First-principles data

| crystal | symmetry | theory | remark | result |
|---|---|---|---|---|
| C5H11F4N2P | P-1 | r2SCAN + spin-orbit coupling | - | valence spin splitting 0.00 meV; valence spin splitting coefficient α 0.00 eV Å; conduction spin splitting 0.00 meV; conduction spin splitting coefficient α 0.00 eV Å |
| Ta3SeBr7 | #156 | r2SCAN+rVV10 | - | electron density of states mass 5.8 m_e; effective density of conduction states at 300 K 3.5e+20 per cm³; distance to the next conduction band 0.94 eV; hole mass 6.5 m_e; hole density of states mass 9.4 m_e; effective density of valence states at 300 K 7.3e+20 per cm³ |
| Sm2Hf2O5S2 | #139 | r2SCAN shifted to the HSE06 gap | 4f levels left out | onset of direct absorption at 1 per μm 3.77 eV; theoretical onset above band gap 0.37 eV; onset of direct absorption at 10 per μm 4.95 eV; direct absorption at 589 nm 0.00 per μm; efficiency of an ideal solar cell 0.5 μm thick by direct absorption 0.3 % |
| La7BBr12 | #148 | r2SCAN+rVV10 | - | hole mass (in the ab plane) 10 m_e; hole mass (along c) 2.1 m_e |
| SrEuGe2N4 | #82 | r2SCAN+U | - | mean spins with what they induce (Eu) 6.99 μB |
| CsMgPO4 | #14 | DFT-r2SCAN | - | energy above hull 0.0 meV/atom; cohesive energy 5.18 eV/atom; density 3.50 g/cm³ |
| LaIr2Si | Cmcm | DFT-r2SCAN | - | colour CIELAB (L*) 77; colour CIELAB (a*) -2; colour CIELAB (b*) 2; colour CIELAB (C*) 2 |
| Mo5SiB2 | I4/mcm | DFT-r2SCAN | - | permittivity at 633 nm (ε1) -9.0; permittivity at 633 nm (ε2) 16 |